- C14H12N2O4SZn [P-1, triclinic]: r²SCAN+rVV10 electron effective mass 4.50 m_0
- ordered Rb0.75Na0.25Pb [Cmcm, orthorhombic]: r²SCAN electron effective mass 0.29 m_0